DFT results

1. Al1 Cd3 Pt4 (space group I4/mmm): optPBE-vdW average volume per atom 17.1 Å3/atom
2. red lead (space group Pbam), -1% isotropic strain within the (001) plane: hybrid DFT (HSE06) average electron effective mass 0.47 m_0
3. LaCoSn6 (space group P4/mmm): OFR2 DOS near E_F (about ±0.2 eV) 0.802 states/eV per atom
4. La2Pt5Si2 (space group P4/mmm), on the lattice of Y2Pt5Si2: PET-OMat-S (machine-learned potential) incompressibility 193 GPa
5. Ir1 La4 S2 Se1 (space group P2/m), +2.4% uniaxial strain parallel to [001]: DFT (r2SCAN) distance from La to its farthest first-shell neighbor 3.134 angstrom, mean ε_trans -0.665 %
6. Li2 Sn2 Y1 (space group P4/nmm): DFT-PBEsol volumetric mass density 5.361 g/cm^3, mean NN distance 2.722 angstrom, unit-cell parameter a 4.342 angstrom, lattice parameter c 11.18 angstrom, average Li-site bond length (first coordination sphere) 2.649 angstrom
7. As1 Ga2 P6 Sb5 (space group R3m): DFT-PBEsol volumetric mass density 4.306 g/cm^3, mean NN distance 2.509 angstrom, unit-cell parameter a 3.787 angstrom, lattice parameter c 94.00 angstrom, ⟨d_NN⟩ (Sb site, 4-fold coordination) 2.846 angstrom
8. Al1 Sc1 Sn1 Zn1 (space group Pmmm): HSE12s average volume per atom 19.0 Å3/atom
9. FeRu4In5 (space group P4/mmm), at 2.5 GPa: PBEsol+DMFT largest paramagnetic-state d-shell local moment at long times 2.027 Bohr magnetons, instantaneous d-shell moment (maximum over sites) 2.413 Bohr magnetons
10. B2 rhodium aluminide, -2% isotropic strain within the (110) plane: AM05 DOS near E_F (about ±0.2 eV) 0.301 states/eV per atom, ⟨v_F⟩ 5.286 10⁵ m/s
11. Cd2 O6 Sn3 Zn1 (space group P4mm): r2SCAN+rVV10 average volume per atom 15.4 Å3/atom
12. Ni4 Pt1 Ti5 (space group P4/mmm): DFT-PBEsol heat of formation -0.47 eV per atom
13. cadmium silicon phosphide (space group I4̄2d), +0.75% isotropic strain within the (001) plane: OFR2 average volume per atom 21.2 Å3/atom
14. Al1 Ga1 Ta16 (space group C2/m), under 2.5 GPa pressure: DFT (r2SCAN) computed band gap 0.00 eV
15. V4 W1 (space group I4/m): rev-vdW-DF2 DOS near E_F (about ±0.2 eV) 1.425 states/eV per atom
16. indium monosulfide (space group Pnnm), +1.12% shear, axes [010] and [100]: TASK optical transition energy (median) 5.577 eV
17. Co3 Ni1 Ru3 (space group I4mm), -4.5% isotropic strain within the (001) plane: HSEsol (remark: doubtful: the cells may be in different spin or electronic states, so their differences needn't come from the stated change) spin polarization near E_F 6.83 %
18. Ba3 Cu2 O5 S2 Sc2 (space group I4/mmm), +0.5% isotropic strain within the (110) plane: DFT (r2SCAN) direction-averaged hole mass m_h (harmonic mean) 1.310 m_0, E(ε) − E(0) 0.345 meV/atom, average in-plane normal stress (+ tensile, − compressive) 0.883 GPa
19. Pt3 Rb2 S4 (space group Fmmm), -1% isotropic strain within the (001) plane: DFT (r2SCAN) average electron effective mass 0.84 m_0
20. Ti2TaCu6 (space group P6/mmm): DFT-PBEsol DOS near E_F (about ±0.2 eV) 0.501 states/eV per atom
21. LaZrNbO6 (space group P-31c): hybrid DFT (HSE06) (remark: doubtful) average electron effective mass 1.87 m_0
22. P1 Si1 Ti1 (space group P4/nmm): hybrid DFT (HSE06) DOS near E_F (about ±0.2 eV) 0.260 states/eV per atom
23. Au7Cu2In2 (space group Immm), +1.5% biaxial strain in the (001) plane: vdW-DF2 computed band gap 0.00 eV
24. Au1 P1 Te1 (space group Cm): M06-SX computed band gap 0.00 eV
25. Co3 In12 Ni1 (space group Amm2), under 6 GPa pressure: DFT (r2SCAN) DOS near E_F (about ±0.4 eV) 0.375 states/eV per atom
26. As1 Bi1 Cd1 O5 (space group P1̄), (001) in-plane biaxial strain of +3%, no out-of-plane cell relaxation: MACE-MPA-0 (machine-learned potential) E(ε) − E(0) 8.996 meV/atom, average in-plane normal stress (+ tensile, − compressive) 2.925 GPa
27. Bi1 S2 Y2 (space group I4/mmm): MACE-MPA-0 (machine-learned potential) (remark: without LO-TO splitting) highest optical phonon frequency at Γ 305 cm⁻¹
28. In1 Ni2 Pd1 Sb1 (space group P3m1), +3% isotropic strain within the (0001) plane: hybrid DFT (HSE06) DOS near E_F (about ±0.2 eV) 0.389 states/eV per atom, E(ε) − E(0) 24.98 meV/atom, average in-plane normal stress (+ tensile, − compressive) 7.646 GPa
29. magnesium boron nitride (space group P4/mmm): MS1 (remark: doubtful) direction-averaged hole mass m_h (harmonic mean) 1.024 m_0
30. In2 O1 Y4 (space group P2₁/m), -1% isotropic strain within the (001) plane: DFT (r2SCAN) distance from Y to its farthest first-shell neighbor 2.208 angstrom, out-of-plane strain normal to (001) 0.786 %
31. Ti2Rh4Ni2B (space group I4/mmm), -1% uniaxial strain along [110]: DFT (r2SCAN) DOS near E_F (about ±0.2 eV) 0.628 states/eV per atom, E(ε) − E(0) 0.841 meV/atom, σ_uniaxial (tensile > 0) -2.273 GPa
32. Hf1 La1 O6 Sb1 (space group P312), -0.5% isotropic strain within the (112̄0) plane: SevenNet-0 (machine-learned potential) average volume per atom 14.6 Å3/atom